When the gas-phase dissociative ionization e⁻ + GeH(NMe2)2 → GeH(NMe2) + NMe2⁺ + 2 e⁻ is calculated with r²SCAN-D4//ωB97X-D3(BJ) (remark: not checked against measurements; a ground state's spin is unsure; the ion is taken intact, though it has a lower isomer), the thermodynamic threshold energy at 0 K is 9.87 eV.
When gas-phase negative ion formation via e⁻ + SnF2Br → SnF2⁻ + Br is calculated with CCSD(T)//ωB97X-D3(BJ) (remark: not checked against measurements), the thermodynamic threshold energy at 0 K is -0.06 eV.
When the gas-phase dissociative electron attachment e⁻ + Mo(EtCp)(CO)(NO) → Mo(CO)(NO) + EtCp⁻ is calculated with B2GP-PLYP-D3(BJ)//ωB97X-D3(BJ) (remark: not checked against measurements; the double hybrid and the other functionals disagree; a ground state's spin is unsure; spin-contaminated), the thermodynamic threshold energy at 0 K is 3.96 eV.
When gas-phase negative ion formation via e⁻ + InO(OH) → In(OH)⁻ + O is calculated with PBE0-D3(BJ)//ωB97X-D3(BJ) (remark: not checked against measurements), the thermodynamic threshold energy at 0 K is 2.09 eV.
When the gas-phase electron-impact dissociative ionization e + SiF(OH) → Si(OH)⁺ + F + 2e is calculated with r²SCAN-D4//ωB97X-D3(BJ) (remark: not checked against measurements), the thermodynamic threshold energy at 0 K is 13.23 eV.
We ran PBE0-D3(BJ)//ωB97X-D3(BJ) on dissociative electron attachment to gas-phase RuO3F yielding O⁻ and RuO2F (remark: not checked against measurements) and found that its thermodynamic threshold energy at 0 K is 1.83 eV.
We ran PBE0-D3(BJ)//ωB97X-D3(BJ) on the gas-phase dissociative electron attachment e⁻ + BMe → B + CH3⁻ (remark: not checked against measurements) and found that its thermodynamic threshold energy at 0 K is 3.99 eV.
When the InF2(CO) + F⁺ + 2e⁻ channel in the electron ionization of gas-phase InF3(CO) is calculated with r²SCAN-D4//ωB97X-D3(BJ) (remark: not checked against measurements), the thermodynamic threshold energy at 0 K is 22.06 eV.
When electron-impact cracking of CHF2OCH3 gas to CHF2⁺ + OCH3 + 2e⁻ (parent molecule: difluoromethyl methyl ether) is calculated with r²SCAN-D4//ωB97X-D3(BJ), the thermodynamic threshold energy at 0 K is 12.78 eV.
When the gas-phase dissociative ionization e⁻ + P(vinyl)3 → P(vinyl)2⁺ + C2H3 + 2 e⁻ is calculated with r²SCAN-D4//ωB97X-D3(BJ) (remark: not checked against measurements), the thermodynamic threshold energy at 0 K is 10.36 eV.
When the gas-phase dissociative ionization e⁻ + W(vinyl)F5 → W(vinyl)F4 + F⁺ + 2 e⁻ is calculated with r²SCAN-D4//ωB97X-D3(BJ) (remark: not checked against measurements), the thermodynamic threshold energy at 0 K is 22.05 eV.
When gas-phase negative ion formation via e⁻ + SiCl2 → SiCl⁻ + Cl is calculated with B2GP-PLYP-D3(BJ)//ωB97X-D3(BJ) (remark: not checked against measurements), the thermodynamic threshold energy at 0 K is 3.22 eV.
We ran r²SCAN-D4//ωB97X-D3(BJ) on the gas-phase dissociative ionization e⁻ + ZnCpEt → ZnEt + Cp⁺ + 2 e⁻ (remark: not checked against measurements) and found that its thermodynamic threshold energy at 0 K is 11.08 eV.
When the gas-phase dissociative electron attachment e⁻ + SiF(NMe2)3 → SiF(NMe2)2 + NMe2⁻ is calculated with r²SCAN-D4//ωB97X-D3(BJ) (remark: not checked against measurements), the thermodynamic threshold energy at 0 K is 3.56 eV.
When the gas-phase electron-impact dissociative ionization e + BrF2 → BrF⁺ + F + 2e is calculated with ωB97M-V//ωB97X-D3(BJ) (remark: not checked against measurements), the thermodynamic threshold energy at 0 K is 12.85 eV.
We ran PBE0-D3(BJ)//ωB97X-D3(BJ) on ion-pair production in the gas phase (e + WO2(OH)2 → WO2(OH)⁺ + OH⁻ + e) (remark: not checked against measurements) and found that its thermodynamic threshold energy at 0 K is 12.58 eV.
We ran CCSD(T)//ωB97X-D3(BJ) on ion-pair dissociation of gaseous NBr into N⁺ and Br⁻ by electron impact (remark: not checked against measurements) and found that its thermodynamic threshold energy at 0 K is 13.26 eV.
We ran ωB97M-V//ωB97X-D3(BJ) on the gas-phase dissociative ionization e⁻ + Sb(SiMe3)3 → Sb(SiMe3)2 + SiMe3⁺ + 2 e⁻ (remark: not checked against measurements) and found that its thermodynamic threshold energy at 0 K is 8.86 eV.
We ran r²SCAN-D4//ωB97X-D3(BJ) on the gas-phase ion-pair formation e⁻ + MoCl3(OtBu) → MoCl3⁻ + OtBu⁺ (rearranged) + e⁻ (remark: not checked against measurements) and found that its thermodynamic threshold energy at 0 K is 7.18 eV.
We ran r²SCAN-D4//ωB97X-D3(BJ) on the gas-phase ion-pair formation e⁻ + ZnMe2(OMe2) → ZnMe(OMe2)⁺ + CH3⁻ + e⁻ (remark: not checked against measurements) and found that its thermodynamic threshold energy at 0 K is 8.37 eV.
When the gas-phase dissociative electron attachment e⁻ + AsCl2(NHMe) → AsCl(NHMe) + Cl⁻ is calculated with r²SCAN-D4//ωB97X-D3(BJ) (remark: not checked against measurements), the thermodynamic threshold energy at 0 K is -0.24 eV.
We ran PBE0-D3(BJ)//ωB97X-D3(BJ) on the gas-phase dissociative electron attachment e⁻ + HfMeCl → HfCl + CH3⁻ (remark: not checked against measurements) and found that its thermodynamic threshold energy at 0 K is 3.19 eV.
We ran PBE0-D3(BJ)//ωB97X-D3(BJ) on the gas-phase dissociative ionization e⁻ + AlCl2(SMe) → AlCl(SMe)⁺ + Cl + 2 e⁻ (remark: not checked against measurements) and found that its thermodynamic threshold energy at 0 K is 12.19 eV.
We ran PBE0-D3(BJ)//ωB97X-D3(BJ) on the gas-phase dissociative electron attachment e⁻ + AlEtCl2 → AlCl2 + C2H5⁻ (remark: not checked against measurements) and found that its thermodynamic threshold energy at 0 K is 3.56 eV.
When the gas-phase dissociative ionization e⁻ + HfCp(OMe) → Hf(OMe)⁺ + Cp + 2 e⁻ is calculated with B2GP-PLYP-D3(BJ)//ωB97X-D3(BJ) (remark: not checked against measurements), the thermodynamic threshold energy at 0 K is 10.43 eV.
When the gas-phase dissociative electron attachment e⁻ + InH2(NH3) → InH(NH3)⁻ (as loosely held pieces) + H is calculated with r²SCAN-D4//ωB97X-D3(BJ) (remark: not checked against measurements), the thermodynamic threshold energy at 0 K is 1.54 eV.
When the Sn(GeH3)Cl2 + Cl⁺ + 2e⁻ channel in the electron ionization of gas-phase Sn(GeH3)Cl3 is calculated with ωB97M-V//ωB97X-D3(BJ) (remark: not checked against measurements), the thermodynamic threshold energy at 0 K is 16.67 eV.
When the IrF2 + H⁺ + 2e⁻ channel in the electron ionization of gas-phase IrHF2 is calculated with PBE0-D3(BJ)//ωB97X-D3(BJ) (remark: not checked against measurements), the thermodynamic threshold energy at 0 K is 16.36 eV.
We ran PBE0-D3(BJ)//ωB97X-D3(BJ) on the gas-phase dissociative electron attachment e⁻ + Mo(O)MeCl → Mo(O)Me⁻ + Cl (remark: not checked against measurements; a ground state's spin is unsure) and found that its thermodynamic threshold energy at 0 K is 3.75 eV.
When ion-pair dissociation of gaseous PH into P⁺ and H⁻ by electron impact is calculated with ωB97M-V//ωB97X-D3(BJ) (remark: not checked against measurements), the thermodynamic threshold energy at 0 K is 12.59 eV.
We ran B2GP-PLYP-D3(BJ)//ωB97X-D3(BJ) on the gas-phase ion-pair formation e⁻ + Htfac → CH3C(O)CHC(CF2)OH⁺ + F⁻ + e⁻ (parent molecule: trifluoroacetylacetone (enol)) (remark: not checked against measurements) and found that its thermodynamic threshold energy at 0 K is 9.43 eV.
We ran B2GP-PLYP-D3(BJ)//ωB97X-D3(BJ) on the gas-phase ion-pair formation e⁻ + MoCl2(NH2) → MoCl2⁺ + NH2⁻ + e⁻ (remark: not checked against measurements) and found that its thermodynamic threshold energy at 0 K is 11.62 eV.